Simulation summary

formula; system; method; remark; depth of the projectile (at 0.8 fs) [Å]; depth of the projectile (at 5 fs) [Å]; depth of the projectile (at 9.3 fs) [Å]; depth of the projectile (at 13.5 fs) [Å]; depth of the projectile (at 17.7 fs) [Å]; depth of the projectile (at 22 fs) [Å]
F-Si(100)(2×1) with one Si-F bond on each dimer atom; one impact of a neutral 25 eV Ne atom, incident along the normal, on a line that passes 1.31 Å from Si 2.5 Å below the top and 0.63 Å from Si 3.9 Å below the top, slab at 0 K, depths below the host's highest atom, negative above it; r2SCAN molecular dynamics; one trajectory, not a mean; -3.44; -2.79; -2.14; -1.49; -0.84; -0.19